Al4NPAs2 (Pm), in the unit cell of Ga4NPAs2 by HSE12 → calculated smallest direct gap 0.670 eV
Sc2InN3 (Immm), +3% uniaxial strain along [100] by HSE06 hybrid DFT → calculated smallest direct gap 2.842 eV